formula	symmetry	system	method	result
Zr8Ga3Ge11BiTe	Amm2	-	DFT-r2SCAN	net spin moment 0.00 μB per atom
NaCl-type ytterbium telluride	-	-	r²SCAN+rVV10	calculated density 8.27 g cm⁻³; formation energy with respect to competing phases -224 meV per atom; atomisation energy per atom 4.21 eV/atom; DOS at the Fermi level 0.44 per eV per atom
Cs2TeO4	Pnma	(100) surface	r²SCAN+rVV10	γ_surf 0.35 J m-2
monoclinic Sr5In	P2_1/c, #14	-	DFT-r2SCAN	bulk modulus 14 GPa